Within r²SCAN, Co at the (10-12)[1-210] symmetric tilt grain boundary in hcp Ru (substituting for Ru 3.4 Å from the boundary plane, one solute atom per 0.69 nm²) (remark: this method missed its lab check) is found to have a ΔE_seg (bulk Ru substitutional reference, negative = exothermic segregation) of -0.07 eV.
Within DD-r²SCAN, interstitial Ag in monoclinic HfO2 in P21/c (net spin 1 μB at charge +2 and 0 μB at charge +1) is found to have a mass-weighted atomic displacement between the relaxed +2 and +1 charge states of 8.45 amu^½ Å and a largest shift in atomic position between the relaxed +2 and +1 charge states of 0.72 Å.
Within r²SCAN+rVV10, the ligand transfer F* + SiCl3(CH3) → Cl* + SiFCl2(CH3), which hands Cl to a top Al atom (originally bonded to 3 O and 3 F) on fluorinated α-phase Al2O3(0001) with 15.3 F per square nanometre (A = 1.37 nm² per surface cell) (remark: a surface atom is also pulled from its site; the product has a lower form) is found to have a length of the newly formed Cl-Al bond in the product of 2.05 Å.
Within r²SCAN+rVV10, a surface Mg atom (bonded to 5 O, and to Cl of the adsorbate; 0.1 Å above the adsorbate-free surface's top heavy atom; one of 2 alike) beside intact adsorbed SiH2Cl2 on bare, unpassivated (100) MgO (surface concentration Γ = 0.71 nm⁻²) (remark: a bond of the surface opens) is found to have a minimum bond distance r_min(Mg–O) of 2.01 Å, a longest Mg–O bond length of 2.28 Å and a r(Mg_surf–Cl_ads) of 2.49 Å.